Compound & Symmetry & System & Functional & Remark & Result \\
\hline
Ti3CN2 & I4/mmm & (001) surface, 19.1 Å film & DFT (LDA) & doubtful: it includes the strain energy of another functional's geometry & γ_surf 1.58 J/m² \\
GaMn(0 0 1) slab & P2_13 & film 9.4 angstroms in thickness & DFT-PBEsol & - & γ_surf 1.57 J/m² \\
Cd2MgZnCl8 & - & sheet & HSE06@PBE & - & electron affinity χ 3.51 eV \\
BiSbSe3 & - & freestanding sheet & DFT-PBEsol & - & calculated largest gap near EF 0.599 eV; calculated electronic gap between occupied and empty levels 0.599 eV \\